Sn4SSe3 in Pmm2, on the lattice of Zn4SSe3 by rev-vdW-DF2 → average nearest-neighbor distance ⟨d$_{NN}$⟩ 2.778 angstrom, average nearest-neighbor distance at the 5-coordinate Sn site 2.840 angstrom
NbMnS$_4$ in Amm2 by rev-vdW-DF2 → average volume per atom 18.0 Å³ per atom
AlScMgO$_4$ in R3m, at 4 GPa by PET-OMAD-S (machine-learned potential) → average volume per atom 10.5 Å³ per atom
Au$_2$Na$_4$SbAs in Amm2 by PET-MAD-S 1.6 (machine-learned potential) → E$_{form}$ -0.57 eV atom⁻¹